Simulation summary

chalcopyrite NaPN2 [I-42d], -0.8% biaxial strain in the (001) plane by GGA-PBEsol => static εr 9.5
Mg8S5Se3 [P3m1] by GGA-PBEsol => static εr 7.0
MgZn2O3 [P-3m1], at 6 GPa by GGA-PBE => static εr 17.9
orthorhombic PbCl2 by GGA-PBEsol => static εr 29.0 [measured: static permittivity 33.5 (293 K, at 500 kHz)]
GeTiO4 [Cmmm] by GGA-PBE (remark: doubtful) => static εr 148.2
2H delafossite AgAlO2, +1% biaxial strain in the (0001) plane by GGA-PBEsol => static εr 10.5
oldhamite (CaS), +1.5% biaxial strain in the (001) plane, other dimensions held by GGA-PBE => static εr 13.2 [measured: unstrained CaS (Fm-3m): static permittivity 9.3]
Sc3InN4 [Pm-3m] by GGA-PBE (remark: doubtful) => static εr 70.6
KSrCO3F [P-6m2] by GGA-PBEsol => static εr 13.2
anatase-type ZrO2, -3% biaxial strain in the (110) plane, other dimensions held by GGA-PBEsol => static εr 14.0 [measured: ZrO2 (phase not stated): static permittivity 25 (gate dielectric)]
CdMg4SSe4 [Imm2] by r2SCAN+D3(BJ) => static εr 7.0
α-LiAlO2 by LDA => static εr 10.8
rhombohedral perovskite LaAlO3, +3% biaxial strain in the (11-20) plane by GGA-PBEsol => static εr 32.6 [measured: unstrained LaAlO3 (rhombohedral perovskite, R-3c): static permittivity 23.4 (ceramic, 298 K, microwave frequency)]
LiInO2 [I41/amd], -1.2% biaxial strain in the (001) plane by GGA-PBEsol => static εr 22.3
B2 RbI by GGA-PBE => static εr 9.6 [measured: RbI (NaCl structure, Fm-3m): static permittivity 5 (350 K)]
ScPb2NbO6 [Amm2], +1% biaxial strain in the (001) plane by GGA-PBEsol => static εr 53.7